DFT results

Q: What does PBEsol with a finer k-mesh on r²SCAN+rVV10 geometries give for a shorted MFM stack of IrAl(110)/o-ZrO2(001) (Pca21)/IrAl(110) (8 cation planes thick, CsCl-type IrAl strained to fit the film, abrupt single-domain model, polarization counted from cubic fluorite, polarized from bottom to top, with one O moved from the film's outermost layer into the electrode at the top interface, one per 80 Å², neutral cell) (remark: the same calculation in r2SCAN+rVV10 missed its lab check)?
A: The energy with that O displaced into the electrode, relative to leaving it in place is 3.13 eV.

Q: What does LDA on r²SCAN+rVV10 geometries give for a short-circuited Ta(110)/Hf0.5Zr0.5O2(001)/Ta(110) capacitor with a polar Pca2_1 film (8 cation planes thick, ordered alloy, bcc Ta strained to fit the film, abrupt single-domain model, polarization counted from cubic fluorite, polarized from bottom to top, with one O moved from the film's outermost layer into the electrode at the top interface, one per 79 Å², neutral cell) (remark: the same calculation in r2SCAN+rVV10 missed its lab check)?
A: The energy with that O displaced into the electrode, relative to leaving it in place is 0.70 eV.

Task: estimate the PBEsol on r²SCAN+rVV10 geometries result for a short-circuited Nb(110)/Hf0.5Zr0.5O2(001)/Nb(110) capacitor with a polar Pca2_1 film (8 cation planes thick, ordered alloy, bcc Nb strained to fit the film, abrupt single-domain model, polarization counted from cubic fluorite, polarized from bottom to top, with one O moved from the film's outermost layer into the electrode at the top interface, one per 79 Å², neutral cell) (remark: the same calculation in r2SCAN+rVV10 missed its lab check).
Answer: energy with that O displaced into the electrode, relative to leaving it in place 0.66 eV

Task: estimate the PBEsol with a finer k-mesh on r²SCAN+rVV10 geometries result for a ferroelectric o-phase (Pca21) Hf0.5Zr0.5O2 (001) layer between two grounded Ti-terminated TiC (111) contacts (8 cation planes thick, ordered alloy, rock-salt TiC strained to fit the film, abrupt single-domain model, polarization counted from cubic fluorite, polarized from bottom to top, with one O moved from the film's outermost layer into the electrode at the bottom interface, one per 79 Å², neutral cell) (remark: the same calculation in r2SCAN+rVV10 missed its lab check; an electrode reconstructed; the defect may be spread over several sites; the film became distorted at an interface).
Answer: energy with that O displaced into the electrode, relative to leaving it in place 1.02 eV

Task: estimate the spin-polarized r²SCAN+rVV10 on geometries relaxed without spin result for a shorted capacitor of polar (Pca21) ZrO2 (001) between Ti-ended TiN(111) electrodes (8 cation planes thick, rock-salt TiN strained to fit the film, abrupt single-domain model, polarization counted from cubic fluorite, polarized from bottom to top, with one O moved from the film's outermost layer into the electrode at the top interface, one per 80 Å², neutral cell) (remark: the same calculation in r2SCAN+rVV10 missed its lab check; an electrode reconstructed; the defect may be spread over several sites).
Answer: energy with that O displaced into the electrode, relative to leaving it in place -0.41 eV

Task: estimate the PBEsol on r²SCAN+rVV10 geometries result for a short-circuited Au(111)/Hf0.5Zr0.5O2(001)/Au(111) capacitor with a polar Pca2_1 film (8 cation planes thick, ordered alloy, fcc Au strained to fit the film, abrupt single-domain model, polarization counted from cubic fluorite, polarized from bottom to top, with one O moved from the film's outermost layer into the electrode at the bottom interface, one per 79 Å², neutral cell) (remark: the same calculation in r2SCAN+rVV10 missed its lab check; an electrode reconstructed; includes a change in the film far from the defect).
Answer: energy with that O displaced into the electrode, relative to leaving it in place 3.22 eV

Q: What does RPBE on r²SCAN+rVV10 geometries give for a metal-ferroelectric-metal stack of (001)-oriented Pca2_1 HfO2 and Si-terminated MoSi2(001) at zero bias (8 cation planes thick, tetragonal MoSi2 strained to fit the film, abrupt single-domain model, polarization counted from cubic fluorite, polarized from bottom to top, with one O moved from the film's outermost layer into the electrode at the top interface, one per 52 Å², neutral cell) (remark: the same calculation in r2SCAN+rVV10 missed its lab check)?
A: The energy with that O displaced into the electrode, relative to leaving it in place is 4.44 eV.

Task: estimate the PBEsol on r²SCAN+rVV10 geometries result for a metal-ferroelectric-metal stack of (001)-oriented Pca2_1 ZrO2 and Si-terminated WSi2(001) at zero bias (8 cation planes thick, tetragonal WSi2 strained to fit the film, abrupt single-domain model, polarization counted from cubic fluorite, polarized from bottom to top, with one O moved from the film's outermost layer into the electrode at the bottom interface, one per 53 Å², neutral cell) (remark: the same calculation in r2SCAN+rVV10 missed its lab check).
Answer: energy with that O displaced into the electrode, relative to leaving it in place 3.40 eV